Simulation summary

Calculations on Ag₄In₄Se₅S₃ [P1] (ε_biax = +2% in the (001) plane, all other strains zero) with PBEsol (remark: doubtful: the gap is so narrow that the bands may be crossed or inverted) yield a calculated band gap Eg of 0.1 eV.

Calculations on Rb₂PdPtO₄ [Amm2] (biaxially strained by +1.2% in the (100) plane) with SevenNet-0 (machine-learned potential) yield a mean atomic volume of 23 Å³ per atom.

With HSE06, we obtain for KLiCrO4 [I-4] (-1% biaxial strain in the (001) plane) an a of 5.501 Å, a unit cell dimension c of 8.116 Å, a density of 2.191 g/cm³, an average nearest-neighbor distance of 1.837 Å, a min. O–1NN distance of 1.629 Å and a maximum first-shell O–neighbour separation r_max of 1.629 Å.

Calculations on In₆S₂OSe₆ [Imm2] with PBEsol yield a ΔEf of -0.6 eV atom⁻¹.

Calculations on Hf₃Br₂Cl₄ [P3m1] (ε_biax = -2.25% in the (0001) plane, all other strains zero) with TASK yield a calculated minimum direct band gap of 2.013 eV.

Calculations on BaAgPSe₄ [I-4] with BLYP (remark: doubtful) yield an electron band mass of 0.42 m₀.

Calculations on Mn₃FeCo₄ [P4/mmm] with PBEsol yield a mean atomic volume of 11 Å³ per atom.

Calculations on La₄SbTe₃ [Cmmm] with PET-MAD-S 1.6 (machine-learned potential) (remark: without LO-TO splitting) yield a highest optical phonon frequency at Γ of 142 cm-1.

Calculations on CH₆N₄O₄ [P2₁/c] (at a pressure of 2 GPa) with r²SCAN+D4 (remark: doubtful) yield an electron band mass of 4.58 m₀.

With MACE-MPA-0 (machine-learned potential), we obtain for HfTi₂PdNi₃P₄ [Pm] a ΔEf of -0.9 eV atom⁻¹.

With rVV10, we obtain for Ti2ZrMoSe8 [C2/m] (+3% biaxial strain in the (100) plane, other dimensions held) a net magnetization of 0.2 μB/atom.

With r2SCAN, we obtain for LaFeSi3 [I4mm] (-3% uniaxial strain along [110]) a mean atomic volume of 17 Å³ per atom.

With MACE-MPA-0 (machine-learned potential), we obtain for Ni₅Mn₃ [I4/mmm] a ΔEf of 0.0 eV atom⁻¹.

With PET-MAD-S 1.6 (machine-learned potential), we obtain for CaPdAs [P-6m2] a C44 of 28.69 GPa, a Poisson's ratio (Hill) of 0.336, a speed of sound (longitudinal, polycrystalline) of 3.981 km/s, a vt (polycrystal) of 1.979 km/s and an elastic-constant Debye temperature TD of 239.6 K.

With PBEsol, we obtain for Mn2RuGa [P4/mmm] (remark: not the ground state) an electronic density of states near the Fermi level (within about 0.2 eV) of 0.920 states/eV per atom, an average Fermi velocity of 2.929 10⁵ m/s, a near-EF spin polarization of 28.78 %, a highest spin moment of any atom of 2.234 μ_B, a magnetocrystalline anisotropy energy (MAE, easy axis positive) of 0.167 meV atom⁻¹ and a magnetocrystalline anisotropy energy density (positive for an easy axis) of 2.131 MJ/m³.

With HSE06, we obtain for TiRh4Zn2Ge [P4/mmm] (+2% biaxial strain in the (001) plane) (remark: doubtful) a strain energy of 9.438 meV atom⁻¹.

Calculations on PdFe₅B₂ [Immm] with r2SCAN yield a net magnetization of 1.5 μB/atom.

With MS-B86bl, we obtain for Ag₄CuAuBi₂Te₈ [I-4m2] a calculated band gap Eg of 0.0 eV.

Calculations on Ag₄CuCl₅ [R3m] (biaxially strained by +2.4% in the (0001) plane) with TM yield a calculated band gap Eg of 0.3 eV.

Calculations on CsTlRuBr₆ [F-43m] with PBEsol yield a calculated band gap Eg of 0.0 eV.

With r2SCAN, we obtain for Cr₄Fe₂AlGa [Pmmn] (biaxially strained by -1% in the (010) plane) an electronic density of states near the Fermi level (within about 0.4 eV) of 0.712 states/eV per atom and a mean in-plane normal stress in the tension-positive convention of -5.134 GPa.

Calculations on Cu₄Rh [I4/m] with SevenNet-l3i5 (machine-learned potential) yield a modulus of rigidity (Hill average) of 42.34 GPa, an E_VRH of 117.2 GPa, a C11 of 215.1 GPa, a C12 of 139.8 GPa, a C13 of 154.7 GPa and a C33 of 194.1 GPa.

With r2SCAN, we obtain for Hg₅SSeTe₃ [R3m] a mean atomic volume of 32 Å³ per atom.

Calculations on Ca₃Cd₂As₄ [C2/m] with r2SCAN yield an electronic density of states near the Fermi level (within about 0.2 eV) of 0.085 states/eV per atom, a modulus of rigidity (Hill average) of 27.79 GPa, an E_VRH of 70.45 GPa, a Poisson's ratio (Hill) of 0.268, a speed of sound (longitudinal, polycrystalline) of 4.221 km/s and a vt (polycrystal) of 2.378 km/s.

With HSE06, we obtain for Be₂Zn₃S₃Te₂ [R3m] an electron band mass of 0.23 m₀.

With rVV10, we obtain for UAuSb2 [P4/nmm] (+3% biaxial strain in the (001) plane) an electronic density of states near the Fermi level (within about 0.4 eV) of 1.377 states/eV per atom and a highest spin moment of any atom of 2.283 μ_B.

With HSE06, we obtain for BaCaMnO4 [I4mm] (on the lattice of BaSrMnO4) an average nearest-neighbor distance of 2.082 Å and a mean distance between the calcium site and the 9 closest atoms of 2.631 Å.

Calculations on In2Ga2AsSb3 [R-3m] (on the lattice of In2Ga2PSb3) with PBEsol yield a modulus of rigidity (Hill average) of 23.38 GPa, an E_VRH of 63.15 GPa, a C11 of 104.8 GPa, a C12 of 44.03 GPa, a C13 of 61.72 GPa and a C33 of 90.90 GPa.

Calculations on RhAgPtNiAl₄ [Pmmm] with HSE06 yield a ΔEf of -0.8 eV atom⁻¹.

Calculations on YScAu₂Cd₂ [P4/mmm] (biaxially strained by +3% in the (110) plane) with PBEsol yield an electronic density of states near the Fermi level (within about 0.2 eV) of 0.503 states/eV per atom, a strain energy of 19.18 meV atom⁻¹ and a mean in-plane normal stress in the tension-positive convention of 4.771 GPa.

Calculations on PbSn₂HgS₄ [P2/m] with PET-OMAD-S (machine-learned potential) yield a lowest optical-branch frequency at the BZ center (negative for an imaginary mode) of 38.36 cm-1.

Calculations on HfZrTiTe6 [Cm] with r²SCAN+D3(BJ) yield a mean atomic volume of 30 Å³ per atom.